DFT results

compound, space group, method, reflectance (λ = 450 nm) [%], reflectance (λ = 550 nm) [%], reflectance (λ = 633 nm) [%], reflectance (λ = 650 nm) [%]
BaAg2Zn3, C2/m, DFT (r2SCAN), 61, 68, 71, 71